InAsSe3 (Cmc21)
functional: HSE06+D3
energy of formation: -0.38 eV per atom

Ba3Ga3Ge2NbO14 (P321)
functional: GGA-PBEsol
energy of formation: -2.39 eV per atom

Hf3Cd2N2 (P63/mmc)
functional: r2SCAN meta-GGA
energy of formation: -1.06 eV per atom

CeCoO4 (I41/a)
functional: r2SCAN+U
energy of formation: -2.17 eV per atom

Al2Nb3SeI13 (P1)
functional: r2SCAN+rVV10
energy of formation: -0.72 eV per atom

CsSe3S3 (P-1)
functional: r2SCAN+rVV10
energy of formation: -0.36 eV per atom

Li5Be2Mo8Si14N32 (P-3m1)
functional: r2SCAN+rVV10
energy of formation: -1.15 eV per atom

kutnohorite CaMn(CO3)2
functional: r2SCAN+U
energy of formation: -2.19 eV per atom

Sc3O4F (Pnma)
functional: r2SCAN meta-GGA
energy of formation: -3.90 eV per atom

CaLaAl3S7 (P21)
functional: HSE06 hybrid DFT
energy of formation: -1.69 eV per atom

VP2O7 (C2/c)
functional: r2SCAN meta-GGA
energy of formation: -2.41 eV per atom

HgGaGeI (Pmma)
functional: HSE06+D3
energy of formation: -0.07 eV per atom